| formula | symmetry | method | result |
|---|---|---|---|
| strontium palladium arsenide (Sr2PdAs3) | Fmmm, no. 69 | r2SCAN+rVV10 | nearest-neighbour As–As distance 2.43 Å; NN Pd–As separation 2.43 Å; NN Sr–As separation 3.07 Å |
| HoTmO2(OH)2 | Pm, no. 6 | r2SCAN shifted to the HSE06 gap | refractive index along c* at a wavelength of 589 nm 1.82; index of refraction for b-polarized light (589 nm) 1.87; real part of the refractive index for E ∥ a at 589 nm 1.87 |
| Sb4Se3S3 | P21/m, no. 11 | r2SCAN+rVV10 | B0 27 GPa |
| PtPTe | Pbcn, no. 60 | r2SCAN+rVV10 | calculated energy gap 1.19 eV |
| Ta3SiC | Cmcm | r2SCAN meta-GGA | Ta 5d partial density of states at the Fermi level per eV per Ta atom 0.56; Si 3p partial density of states at the Fermi level per eV per Si atom 0.10; C 2p partial density of states at the Fermi level per eV per C atom 0.12 |
| rubidium sodium zinc phosphide (RbNaZn2P2) | P-3m1, no. 164 | r2SCAN+SOC | valence-band spin splitting Δv 0.00 meV; valence-band linear Rashba/Dresselhaus spin-splitting coefficient 0.00 eV Å; CB spin splitting 0.00 meV; spin-splitting parameter α of the conduction band 0.00 eV Å |
| intermetallic Y4Ni3Bi8 | P-4m2, no. 115 | r2SCAN+rVV10 | ρλ along the worst axis 89.6 ×10⁻¹⁶ Ω m² |
| lanthanum silver tin germanide (LaAg2SnGe) | I4mm, no. 107 | r2SCAN meta-GGA | Vzz(La) 3.75 ×10²¹ V/m²; La quadrupolar asymmetry parameter ηQ 0.00; magnitude of e²qQ/h at the La site 18.7 MHz; highest pure quadrupole resonance frequency of lanthanum 4.00 MHz; Vzz(Ag) -3.33 ×10²¹ V/m²; Ag quadrupolar asymmetry parameter ηQ 0.64 |
| magnesium chromium selenide (MgCr2Se4) | Fd-3m, no. 227 | r2SCAN meta-GGA | valence band edge splitting ΔEv between spin channels 0.11 eV; width of the fully spin-polarized energy window above the CBM 0.59 eV |
| sarcopside iron(II) orthophosphate | - | r2SCAN+U | logarithmic derivative of the magnetic moment with respect to volume 0.05; B 94.2 GPa |
| intermetallic Ca2Au3Ga5 | Ibam, no. 72 | r2SCAN meta-GGA | NN Au–Ga separation 2.50 Å; nearest-neighbour Ga–Ga distance 2.60 Å; NN Ca–Ga separation 3.23 Å |
| hafnium gallium phosphide (Hf4GaP) | I422, no. 97 | r2SCAN meta-GGA | mean atomic volume 18.5 Å³/atom |
| Sr2CaTeO6 | R-3, no. 148 | r2SCAN meta-GGA | average Bader volume of Sr 17.0 Å³; average Bader volume of Ca 10.9 Å³; average Bader volume of Te 8.2 Å³; average Bader volume of O 14.4 Å³ |
| strontium platinum antimonide (SrPtSb) | P-6m2, no. 187 | r2SCAN+rVV10 | absorption cross section per unit volume of a small sphere in water from 400 to 700 nm 22 μm²/μm³; absorption cross section per unit volume of a small sphere in water from 700 to 1350 nm 6.2 μm²/μm³ |
| intermetallic SrNbIr | P4/nmm, no. 129 | r2SCAN meta-GGA | L* value 67; a* (CIELAB colour) 6; b* (CIELAB color) 0.00; CIELAB chroma 6 |
| intermetallic V2Co3Pt3 | Pmmm, no. 47 | r2SCAN meta-GGA | modulus of rigidity 122 GPa; modulus of elasticity 304 GPa; Poisson ratio 0.25; density 13.7 g/cm3; B 200 GPa; elastic anisotropy index Aᵁ 0.69 |